Calculations on the (11-20) surface of Na2SrO2 (space group P-3m1) (9.4 Å film) with r²SCAN yield an E_vac − E_VBM of 3.7 eV.
With HSE, we obtain for orthorhombic CuLuO₃(100) (space group Pnma) (12.2 Å film) an E_vac − E_VBM of 7.0 eV.
With N12-SX, we obtain for monoclinic Cs₂SiH₂F₄(010) (space group C2/m) (5.9 Å film) an E_vac − E_VBM of 6.3 eV.
Calculations on orthorhombic MoZrO₄(100) (space group Cmmm) (6.7 Å film) with HSE yield an E_vac − E_VBM of 5.5 eV.